monoclinic Hf2TiSnO8 [P2] was studied in r²SCAN, where its V/N equals 12 Å^3/atom.
Within r²SCAN, a (110)-oriented tetragonal NiPd3Be4 surface [P4/mmm] (nonmagnetic calculation) is found to have a surface energy per unit area of 1.9 J/m2.